r2SCAN meta-GGA predicts that cubic Laves phase Mg2La has a magnetic moment per atom of 0.00 μB per atom.
r2SCAN+rVV10 gives AlSiHSe (space group P-3m1) a magnetic moment per atom of 0.00 μB per atom.